DFT results

r2SCAN meta-GGA predicts that MnPd₅Ag₂ (I4/mmm, No. 139) has an Im ε_inter at ħω = 3 eV of 11 and an Im ε_inter at ħω = 5 eV of 4.7. r2SCAN meta-GGA predicts that La2YPt3Ge4 (P-4m2) has an Im ε_inter at ħω = 0.5 eV of 69, an Im ε_inter at ħω = 0.75 eV of 32, an Im ε_inter at ħω = 1 eV of 23, an Im ε_inter at ħω = 1.25 eV of 20, an Im ε_inter at ħω = 1.5 eV of 19 and an Im ε_inter at ħω = 2 eV of 16. r2SCAN meta-GGA predicts that Ni20AlB14 (Fm-3m) has an Im ε_inter at ħω = 0.5 eV of 100, an Im ε_inter at ħω = 0.75 eV of 65, an Im ε_inter at ħω = 1 eV of 42, an Im ε_inter at ħω = 1.25 eV of 27, an Im ε_inter at ħω = 1.5 eV of 21 and an Im ε_inter at ħω = 2 eV of 15. r2SCAN meta-GGA gives MgNiIrSn (F4̄3m, No. 216) an Im ε_inter at ħω = 3 eV of 13 and an Im ε_inter at ħω = 5 eV of 6.2. r2SCAN meta-GGA predicts that YIr3P (I4mm) has an Im ε_inter at ħω = 3 eV of 15 and an Im ε_inter at ħω = 5 eV of 8.0. r2SCAN meta-GGA gives YPd₆Zn₆ (Immm, No. 71) an Im ε_inter at ħω = 3 eV of 11 and an Im ε_inter at ħω = 5 eV of 4.9. r2SCAN meta-GGA predicts that La₂In₃Al₂ (C2/m, No. 12) has an Im ε_inter at ħω = 3 eV of 15 and an Im ε_inter at ħω = 5 eV of 7.0. r2SCAN meta-GGA gives Co₂ZnGa (P4/mmm, No. 123) an Im ε_inter at ħω = 0.5 eV of 26, an Im ε_inter at ħω = 0.75 eV of 30, an Im ε_inter at ħω = 1 eV of 30, an Im ε_inter at ħω = 1.25 eV of 26, an Im ε_inter at ħω = 1.5 eV of 26 and an Im ε_inter at ħω = 2 eV of 20.